## ordered Hf₀.₅Ti₁.₅P [I4mm, tetragonal], neutral V_P (next to 4 Hf and 5 Ti), 30-atom simulation cell, with respect to the elemental phases
HSE06 hybrid DFT results
remark: doubtful: it includes the strain energy of another functional's geometry
E_f: 5.55 eV

## Y₃Sc₅N₈ [Pm, monoclinic], neutral Y_Sc (site 3 of 5), 32-atom simulation cell, with respect to the elemental phases
HSE06 hybrid DFT results
remark: doubtful: it includes the strain energy of another functional's geometry
E_f: 0.52 eV

## CdAl₂SnO₆ [R3, rhombohedral], neutral V_Sn, 40-atom simulation cell, with respect to the elemental phases
HSE06 hybrid DFT results
remark: doubtful: it includes the strain energy of another functional's geometry
E_f: 10.86 eV

## La₃Rh₂Pt₇ [C2/m, monoclinic], neutral Xeᵢ, 36-atom simulation cell, with respect to the elemental phases
DFT (PBEsol) results
E_f: 7.42 eV

## Ti₃Nb₂Ru₆Al [Pmm2, orthorhombic], neutral Al_Nb (site 2 of 2), 24-atom simulation cell, with respect to the elemental phases
PET-OMat-S (machine-learned potential) results
E_f: -1.44 eV

## Ti₃AgAl₄ [P2/m, monoclinic], neutral V_Ti (next to 8 Al and 4 Ti), 32-atom simulation cell, with respect to the elemental phases
BEEF-vdW results
remark: doubtful: it includes the strain energy of another functional's geometry
E_f: 1.82 eV

## Ca₂Ni₂Zn [Immm, orthorhombic], neutral Ca_Zn, 40-atom simulation cell, with respect to the elemental phases
rev-vdW-DF2 results
remark: doubtful: it includes the strain energy of another functional's geometry
E_f: 1.40 eV

## Y2Ni4CuAs3 [P-4m2], neutral Y interstitial, 30-atom cell, from the pure elements
PET-OMat-S (machine-learned potential) results
E_f: 3.15 eV

## Pd₆Cu₂Ge [P-62m, hexagonal], neutral Oᵢ, 27-atom simulation cell, with respect to the elemental phases
DFT (PBEsol) results
E_f: 0.23 eV

## La₂Pd₃InSn₄ [P-4m2, tetragonal], neutral V_Sn (site 3 of 3), 30-atom simulation cell, with respect to the elemental phases
SevenNet-l3i5 (machine-learned potential) results
E_f: 0.48 eV

## Al₃PSb₂ [Pm, monoclinic], neutral V_Sb (site 2 of 4), 48-atom simulation cell, with respect to the elemental phases
MACE-MPA-0 (machine-learned potential) results
E_f: 2.56 eV

## Sc₃In₂Al [P4/mmm, tetragonal], neutral V_Sc (next to 8 In and 4 Sc), 24-atom simulation cell, with respect to the elemental phases
HSE06 hybrid DFT results
remark: doubtful: it includes the strain energy of another functional's geometry
E_f: 1.18 eV

## Mo3VS4Te4 [Imm2], neutral Mo vacancy (4-fold site), 24-atom cell, from the pure elements
rVV10 results
remark: doubtful: it relaxed to a cell whose proportions differ from the given one's by over 8%
E_f: 3.21 eV

## CaRh₃O₄ [Pm-3n, cubic], neutral Ca_Rh, 32-atom simulation cell, with respect to the elemental phases
TM results
remark: doubtful: it includes the strain energy of another functional's geometry
E_f: -2.57 eV

## Sr2Rh3PdGe4 [P-4m2], neutral H interstitial, 30-atom cell, from the pure elements
PET-OMAD-S (machine-learned potential) results
E_f: 0.11 eV

## ordered Cs₀.₆Li₀.₄Br [Imm2, orthorhombic], neutral V_Cs (site 2 of 2), 30-atom simulation cell, with respect to the elemental phases
r2SCAN meta-GGA results
E_f: 5.11 eV

## PtAgBi₂O₆ [R3, rhombohedral], neutral Hᵢ, 30-atom simulation cell, with respect to the elemental phases
r2SCAN meta-GGA results
remark: doubtful: it includes the strain energy of another functional's geometry
E_f: -1.07 eV

## Hf₅Ge₃N [P6₃/mcm, hexagonal], neutral Cᵢ, 36-atom simulation cell, with respect to the elemental phases
vdW-DF3-opt2 results
remark: doubtful: it includes the strain energy of another functional's geometry
E_f: 1.73 eV

## HfZrMoIr [F-43m, cubic], neutral Hf_Ir, 32-atom simulation cell, with respect to the elemental phases
optB88-vdW results
remark: doubtful: it includes the strain energy of another functional's geometry
E_f: 2.30 eV

## YRh₃P [I4mm, tetragonal], neutral V_Rh (12-fold site), 25-atom simulation cell, with respect to the elemental phases
DFT (PBEsol) results
E_f: 1.99 eV

## SnGe₂Si₃N₈ [R-3m, rhombohedral], neutral Ge_Si, 28-atom simulation cell, with respect to the elemental phases
DFT (PBEsol) results
E_f: 2.52 eV

## Ta₃Mo₂ [I4/mmm, tetragonal], neutral Hᵢ, 25-atom host supercell, Mo-rich regime
DFT-LDA results
remark: doubtful: it includes the strain energy of another functional's geometry
E_f: -0.65 eV

## Ru₄Al₃B₂ [P4/mmm, tetragonal], neutral V_Al (next to 2 Al, 4 B and 8 Ru), 36-atom simulation cell, with respect to the elemental phases
r2SCAN meta-GGA results
E_f: 2.57 eV

## TiSn₃S₄Te₄ [C2/m, monoclinic], neutral Teᵢ, 36-atom simulation cell, with respect to the elemental phases
r2SCAN+D3(BJ) results
E_f: 1.40 eV

## EuRu₂P₂ [I4/mmm, tetragonal], neutral Bᵢ, 25-atom simulation cell, with respect to the elemental phases
PET-OMat-S (machine-learned potential) results
E_f: 1.67 eV

## NbVC [P3m1, trigonal], neutral Vac_Nb (site 1 of 3), 36-atom simulation cell, with respect to the elemental phases
DFT (PBEsol) results
E_f: 4.55 eV

## MgZrPtPd [F-43m, cubic], neutral Pd_Zr, 32-atom simulation cell, with respect to the elemental phases
OFR2 results
remark: doubtful: it includes the strain energy of another functional's geometry
E_f: 1.41 eV

## Nb₂Sn₂S₇Se [P3m1, trigonal], neutral V_Nb (next to 3 S and 3 Se), 36-atom simulation cell, with respect to the elemental phases
r2SCAN+D3(BJ) results
E_f: 4.43 eV

## Hf₃TiSSe₇ [P3m1, trigonal], neutral Liᵢ, 36-atom simulation cell, with respect to the elemental phases
rVV10 results
E_f: -1.51 eV

## Ba₈IrO₂ [P-1, triclinic], neutral V_Ba (9-fold site), 33-atom simulation cell, with respect to the elemental phases
DFT (PBEsol) results
E_f: 1.78 eV

## K2As3 [Fmmm], neutral K vacancy (10-fold site), 30-atom cell, K-rich
r2SCAN+D4 results
E_f: 2.25 eV

## Al₇P₆As [Imm2, orthorhombic], neutral V_Al (site 2 of 4), 28-atom simulation cell, with respect to the elemental phases
HSE06 hybrid DFT results
remark: doubtful: it includes the strain energy of another functional's geometry
E_f: 6.01 eV